ThP2S6 (P42/m), neutral P vacancy, 36-atom cell by DFT-PBEsol → total magnetic moment per cell 1 μB, maximum site-projected spin moment 0.225 μB
Ge3Bi12Si2Te19 (P31m), middle dopant pair by B1WC (remark: doubtful) → calculated largest energy gap near the Fermi level 0.228 eV
Au6AgIn3 (P21/m) by DFT-r2SCAN → density of states within about 0.4 eV of the Fermi energy 0.304 states/eV per atom
Sb3Se4 (C2/m), 2D sheet, 1 ML by r²SCAN+D3(BJ) (remark: doubtful: the reference from which the result counts may be unsound) → energy of cleavage 0.27 J m-2
YRhPO (P4/nmm), (100) surface, 11.7 Å thick layer by DFT-r2SCAN → vacuum work function 4.10 eV
Mg3ZrPt2 (Pmc21), neutral antisite magnesium on the platinum sublattice (next to 5 Mg and 4 Zr), pure-element reservoirs, 24-atom supercell by PET-OMat-S (machine-learned potential) → energy of formation 2.98 eV
Ti4AuGaC2 (P-6m2), germanium atom occupying a gallium lattice site, substituted fraction x = 1/4 by r²SCAN+rVV10 → density of states within about 0.4 eV of the Fermi energy 0.524 states/eV per atom
RhPt2Zn3 (P4/mmm), (110) surface, 10.7 Å film by r²SCAN+SOC (remark: doubtful) → density of states within about 0.2 eV of the Fermi energy 0.394 states/eV per atom
AlGeO3 (P-31m) by MACE-MPA-0 (machine-learned potential) → heat of formation -2.37 eV per atom
K2TiBr4I2 (C2/m), (001) surface, 18.7 Å film by HSE12 → calculated smallest valence-to-conduction band gap at the same k-point 2.804 eV
titanium orthosilicate (P-421m) by rigid-ion Morse (force field) → G_VRH 137.6 GPa, Young's modulus (Voigt–Reuss–Hill average) 350.7 GPa, C11 397.5 GPa, C12 145.0 GPa, C13 186.2 GPa, C33 533.3 GPa
In2AlBSb4 (Cm), (010) surface, 6.4 Å film by DFT-r2SCAN → average distance from each atom to its closest neighbor 2.511 Å, height difference between the highest and lowest nuclei in the film 5.257 Å, shortest interatomic distance 2.254 Å
Hf9TiIn2 (P4/mmm), neutral H interstitial, 24-atom cell, from the pure elements by DFT-PBEsol → energy of formation -0.76 eV
La5InTe4 (I4/m), neutral vacant lanthanum site (next to 1 In and 5 Te), 30-atom supercell by DFT-HSE06 → density of states within about 0.4 eV of the Fermi energy 0.368 states/eV per atom
Ta3Fe7CoSn (R3m) by PBEsol+DMFT → largest persistent d-electron local moment in the paramagnet 0.912 μB, largest instantaneous d-electron local moment 1.966 μB, ratio of the quasiparticle effective mass to the band mass 1.996
Ag2Sn (P-62m), neutral Ag vacancy (13-fold site), 27-atom cell by DFT-r2SCAN → density of states within about 0.4 eV of the Fermi energy 0.308 states/eV per atom